{"compound": "Tl2BiInS4", "space_group": "R-3m", "method": "r2SCAN", "magnetic moment per atom [μ_B/atom]": 0.00}
{"compound": "monoclinic aluminum vanadium oxide (AlVO₄)", "space_group": "No. 12", "method": "r²SCAN+U", "atomic volume [Å³ per atom]": 10.6}
{"compound": "orthorhombic lithium aluminum niobium nitride (LiAl₂NbN₄)", "space_group": "No. 31", "system": "(110) surface", "method": "r2SCAN", "valence band maximum below the vacuum level [eV]": 5.57}
{"compound": "tetragonal CaSiN₂", "space_group": "No. 122", "method": "r2SCAN", "modulus of rigidity (G) [GPa]": 84, "modulus of elasticity in tension [GPa]": 212}